Calculations on platinum on the zirconium site in m-ZrO$_2$ (charge +2, spin 1, about C1 symmetry, nucleus: O with 3 Zr at 2.05 to 2.20 Å, 2.76 Å from the atom with the most spin) with PBEsol on HSE06 geometries (remark: a lower, rearranged state exists; the sign means little, as η is near 1) yield a ¹⁷O quadrupole coupling constant of 0.89 MHz.
Calculations on gas-phase ligand exchange between Ga(C$_2$H$_5$)$_3$ and In(CH$_3$)$_3$ to form Ga(C$_2$H$_5$)$_2$(CH$_3$) and In(C$_2$H$_5$)(CH$_3$)$_2$ with CCSD(T)//ωB97X-D3(BJ) (remark: not checked against measurements) yield a 298 K reaction enthalpy of 0.8 kJ mol⁻¹.
Calculations on Cr on Si's site in Si2N2O in Cmc21 (charge -2, spin 2, about C1 symmetry, nucleus: Si with 1 O at 1.64 Å and 3 N at 1.65 to 1.74 Å, 2.97 Å from the atom with the most spin) with PBEsol on HSE06 geometries yield a local spin population from Voronoi analysis of 0.020 electrons.
With HSE06 on r²SCAN geometries, we obtain for a Zn atom (bonded to 4 O; 3.23 Å from the defect) at an O vacancy (charge +2; the missing O was bonded to 1 Ga and 2 Zn; nearest metals Zn at 2.0 Å, Ga at 2.0 Å, Zn at 2.2 Å, Ga at 3.2 Å and Zn at 3.2 Å) in amorphous Ga-Zn oxide (Ga:Zn = 1:2) (remark: such values missed their lab check; a learned potential made the glass; includes a lasting rearrangement of the glass) a ⁶⁷Zn C_Q of -9.3 MHz.
Calculations on an ordered monolayer of the amine C10H6F17N (R-NH2 → RNH2*, R = 1H,1H,2H,2H-perfluorodecyl) on unmodified iridium (111) (2.24 molecules per nm², 1 per cell) with optB88-vdW on rev-vdW-DF2 geometries (remark: not checked against measurements; a thicker slab probably binds a little more strongly) yield a reaction energy per molecule relative to the uncoated surface and gas-phase molecules (negative = favorable) of -2.43 eV.
With HSE06 on r²SCAN geometries, we obtain for an O atom (bonded to 1 In, 1 Ga and 1 Zn; 3.47 Å from the defect) at an O vacancy (charge +2; the missing O was bonded to 2 In and 2 Ga; nearest metals In at 2.2 Å, Ga at 2.3 Å, Ga at 2.4 Å, In at 2.7 Å and Ga at 3.3 Å) in amorphous InGaZnO4 (remark: such values missed their lab check; a learned potential made the glass; the sign means little, as η is near 1) a ¹⁷O QCC (C_Q) of -4.56 MHz.
With HSE06 on r²SCAN geometries, we obtain for a Ga atom (bonded to 4 O; 3.53 Å from the defect) at interstitial H (charge -1; as H on metal; nearest metals Ga at 1.6 Å, Ga at 3.3 Å, Ga at 3.4 Å, Ga at 3.5 Å and Ga at 3.5 Å) in amorphous GaZnO_x (Ga/Zn = 2/1) (remark: such values missed their lab check; a learned potential made the glass; usually not the lowest form at this charge) a C_Q(⁷¹Ga) of -15.1 MHz.
Calculations on the SiH$_2$(GeH$_3$)-GeH$_3$ + Br$_2$ reaction in water (Si–Ge bond oxidation, cluster model of SiGe) (3 further explicit waters, etchant at 1 mol/L, one-step oxidation) with ωB97M-V/C-PCM//B3LYP-D4 (remark: this method missed its lab check; the change with temperature is unreliable; ωB97M-V's barriers for Ge and SiGe are far above those from measured etch rates) yield a common logarithm of the transition-state theory (TST) rate per bond per second in 1 molar etchant at 80 °C of -6.7.
Calculations on the addition channel of the gas-phase VOCl$_3$ + HI reaction leading to V(OH)Cl$_3$I with transition-state theory with Eckart tunneling on ωB97M-V//ωB97X-D3(BJ) (remark: not checked against measurements; may be far slower at low pressure) yield a log10 of the fraction of collisions leading to reaction at 100 °C (high-pressure limit) of -20.2, a log10 of the fraction of collisions leading to reaction at 200 °C (high-pressure limit) of -16.8, a log10 of the fraction of collisions leading to reaction at 300 °C (high-pressure limit) of -14.5 and a log10 of the fraction of collisions leading to reaction at 400 °C (high-pressure limit) of -12.9.
Calculations on a Mo atom (in F6Mo; bonded to 6 F, and to Ge of the surface) of reacted MoF6 (split into F5Mo (on Ge) and F (on Si)) on Si0.5Ge0.5(100), with OH on each dimer's Si and H on its Ge, on alternate sides of the row (coverage 0.82 per nm²) with r²SCAN ΔSCF on r²SCAN+rVV10 geometries (remark: not checked against measurements; one random arrangement of the alloy; other products may be lower; functionals disagree widely; less sure for a transition metal in a compound) yield an initial-state component of the Mo 3d5/2 binding energy shift with respect to Mo coordinated by 6 F atoms in gaseous MoF$_6$ of -3.12 eV.
With PBEsol on r²SCAN geometries, we obtain for Co on Ni's site in Ni2Si in Pnma (the lowest of the inequivalent sites, rich limits set by the pure elements or spontaneous vacancies, ignoring other compounds) (remark: not checked against measurements) a dissolution energy of Co from bulk Co (Ni-rich) of 0.02 eV and a dissolution energy of Co from bulk Co (Si-rich) of -0.92 eV.
With G0W0@ωB97X-D3(BJ)//ωB97X-D3(BJ), we obtain for gaseous Nb(NtBu)(NEt2) (name: (tert-butylimido)(diethylamido)niobium) (remark: not checked against measurements; a ground state's spin is unsure) a vertical ionization energy from occupied level 25 (counted from the HOMO, degenerate levels as one) of 24.2 eV, a vertical ionization energy from occupied level 26 (counted from the HOMO, degenerate levels as one) of 26.0 eV, a vertical ionization energy from occupied level 27 (counted from the HOMO, degenerate levels as one) of 27.0 eV and a vertical ionization energy from occupied level 28 (counted from the HOMO, degenerate levels as one) of 38.6 eV.
Calculations on an adlayer of dmap on Ni/Si-terminated NiSi(010) (axes b < a < c) (1.73 nm² cell, dmap: 1-dimethylamino-2-propoxide) with rev-vdW-DF2 (remark: not checked against measurements) yield an average formation energy ΔE$_{form}$ per adsorbed species at 4.0 adsorbates/nm², with gaseous CH$_4$, H$_2$O, NH$_3$ and H$_2$ as references of 3.39 eV.
Calculations on a parallel GaSe bilayer along the AbbA BccB → AbbA CaaC sliding path (under a vertical pressure of 2 GPa, sites lettered from the bottom, anions in capitals) with LDA (remark: not checked against measurements) yield a lattice constant (fixed at the monolayer value) of 3.706 Å, an electrostatic potential step change (top − bottom, in vacuum) of 98.7 mV, a switchable 2D polarisation (half the magnitude of the change in vertical dipole per unit area) of 0.437 pC/m, a sliding energy barrier of 33.87 meV per unit cell, a lateral sliding barrier divided by the in-plane cell area of 2.847 meV/Å^2 and a maximum interfacial shear stress between the sliding layers of 671 MPa.
With r²SCAN+rVV10, we obtain for the reaction PH2C(CH3)3(g) → PHC(CH3)3* + H* (dissociative adsorption; PHC(CH3)3 goes to the Ga atom and H to the P atom) at the two atoms of one dimer (bare Ga and bare P) on clean GaP(001)-2×4 with mixed dimers (2.36 nm² cell) a ΔE$_{ZPE}$ for the forward barrier from the adsorbed state of -0.12 eV, a zero-point energy correction to the transition-state energy relative to the separated reactants of -0.09 eV, a ZPE correction to the pre-reaction adsorption energy of 0.03 eV and a ΔZPE of reaction from the separated reactants to the product of -0.01 eV.
Calculations on outward diffusion of N at the Al/Ni-terminated NiAl(110) surface (the most weakly bound atom of an adsorbed layer of 10.0 N atoms/nm² (7 per cell), with the others left on the surface, from its most stable site 2.15 to 4.3 Å deep to that up to 2.15 Å deep) with rev-vdW-DF2 + harmonic transition-state theory (remark: not checked against measurements; the layer reconstructs the surface, and other reconstructions may be lower) yield a log10 k (k in s⁻¹) at 200 °C of 12.5, a log10 k (k in s⁻¹) at 300 °C of 12.6 and a log10 k (k in s⁻¹) at 400 °C of 12.6.